Crystal & Space group & Method & Theoretical energy gap [eV] \\
\hline
Zn2Ca2SeTe3 & No. 8 & DD-r2SCANH & 2.13 \\